DFT results

Crystal, Space group, Theory, Allen–Dynes logarithmic average frequency [meV], λL (clean limit) [nm], Coherence length ξ of the defect-free superconductor [nm], Fermi-surface variation of the superconducting energy gap Δ [%], Product λ⟨ω²⟩ of EPC constant and mean square phonon frequency [meV²]
trigonal Li3Pd2CuH9, "P-3m1, no. 164", PBEsol, 53.0, 41, 94, 38, 4936